DFT results

- O-covered Ir(111) at a coverage of 3.9 O atoms/nm², starting from the clean surface, reaction 1/2 O2(g) → O(surface), periodic surface cell, 0.76 nm² in area: rev-vdW-DF2//r2SCAN+rVV10 (remark: r2SCAN+rVV10 missed its lab check) mean energy of reaction for building up this coverage from zero -1.86 eV, average reaction energy from 1.3 per nm² to this coverage -1.82 eV